formula & system & method & remark & principal ⁶⁹Ga hyperfine value (smallest in size) [MHz] & principal ⁶⁹Ga hyperfine value (middle in size) [MHz] & principal ⁶⁹Ga hyperfine value (largest in size) [MHz] \\
\hline
wurtzite GaN & substitutional Mg impurity at the Ga site next to a substitutional B impurity at the Ga site (Mg$_{Ga}$–B$_{Ga}$), charge 0, spin 1/2, about C1 symmetry, nucleus: Ga with 4 N at 1.93 to 1.96 Å, 3.5 Å from the atom with the most spin & HSE06 & the isotropic part lacks core polarization & -8.53 & -9.82 & -10.1 \\